When a (100)-oriented surface of Y<sub>2</sub>O<sub>2</sub>Te (space group I4/mmm, #139) (7.8 Å thick) is calculated with LDA, the electron affinity χ is 2.33 eV.
We ran PBE on a two-dimensional (2D) nanosheet of TiSnS<sub>4</sub> (space group P2/m, #10) (1-layer-thick film) (remark: doubtful) and found that its work function is 6.31 eV.